Calculated properties

DFT (r2SCAN) gives a Chevrel-phase SnMo₆S₈(101̄1) slab a surface formation energy of 0.41 J m⁻².
r2SCAN+rVV10 gives the (11-1) surface of Tl2Zn3O4 (C2/c) a surface formation energy of 0.64 J m⁻².
DFT (r2SCAN) predicts that a cubic lanthanum rhodium silicide LaRhSi(100) slab (#198) has a surface formation energy of 1.42 J m⁻².
DFT (PBE) predicts that a trigonal Cs-Ba-Au-Sn compound CsBa₂Au₅Sn(0001) slab (#156) has a surface formation energy of 0.25 J m⁻².
DFT (r2SCAN) gives a hexagonal lanthanum platinum boride LaPt₂B(101̄0) slab (#180) a surface formation energy of 1.39 J m⁻².
r2SCAN+rVV10 predicts that a cubic Y-W-Tc compound YWTc₂(110) slab (#225) has a surface formation energy of 2.33 J m⁻².
DFT (PBE) gives a tetragonal V-Co compound VCo(101) slab (#123) (no spin) a surface formation energy of 2.39 J m⁻².
r2SCAN+rVV10 gives the (111) surface of Heusler Ru2TiSn (Fm-3m) (remark: may be polar) a surface formation energy of 3.10 J m⁻².
DFT (PBE) predicts that the (110) surface of KPt (Cmcm) has a surface formation energy of 0.28 J m⁻².
r2SCAN+rVV10 gives the (110) surface of TaV (Cmmm) a surface formation energy of 2.96 J m⁻².
r2SCAN+rVV10 gives a cubic Ti-Pt compound Ti₃Pt(210) slab (#223) a surface formation energy of 2.48 J m⁻².
DFT (r2SCAN) predicts that a rhombohedral lithium magnesium fluoride LiMgF₃(112̄0) slab (#161) has a surface formation energy of 0.87 J m⁻².